Calculated properties

GeBiSbTe4, 2D form, +1% uniaxial strain in its plane, at right angles to a shortest lattice vector by DFT (PBE) (remark: doubtful) -> ionization potential (IP) 5.23 eV
CuGdSb (space group P63/mmc, No. 194) by DFT (PBE) -> calculated density 8.342 g cm⁻³, ⟨d_NN⟩ 2.775 Å, a-axis length 4.389 Å, unit cell dimension c 8.174 Å, average Sb-site bond length (3 nearest neighbors) 2.534 Å
GaAuPAs (space group Pmm2, No. 25) by DFT (PBEsol) -> volume per atom 21.5 Å³/atom
CoNi3Si8 (space group C2/m), -1% biaxial strain in the (100) plane by vdW-DF-C09 -> volume per atom 12.9 Å³/atom